Calculated properties

alpha-Al2O3 (space group R-3c), C on Al's site next to C on O's site, in its lowest form at each charge by DD-r²SCAN (remark: the supercell may bias an open shell's anisotropy; not checked against measurements) => slope of the defect formation energy versus biaxial strain in the (001) plane (tensile positive) for charge state 0 61 meV/%, dE_f/dε for uniaxial stress ∥ [100] (ε > 0 in tension, q = 0, min. over orientations) -2 meV/%, strain derivative of the defect formation energy for uniaxial stress along [100] (tensile strain positive), charge state 0, maximum over defect orientations 40 meV/%